Computed values

MoWC2 (Pmm2), 1 + 1 superlattice by rVV10 -> N(E) within ~0.4 eV of EF 0.184 states/eV per atom, polarization-averaged intraband plasma energy 3.671 eV, ρ × λ (directional average) 20.33 10⁻¹⁶ Ω m²
Ruddlesden-Popper Ba2SnO4 by DFT (PBEsol) -> effective mass of electrons 0.38 m0
tetragonal Cd2SSe (P-4m2, No. 115), -0.8% biaxial strain in the (001) plane by DFT (PBEsol) -> effective mass of electrons 0.07 m0
cubic Ni3Si (Pm-3m, No. 221), -2.4% uniaxial strain along [110] by DFT-LDA -> average electron speed at the Fermi level 1.741 10⁵ m/s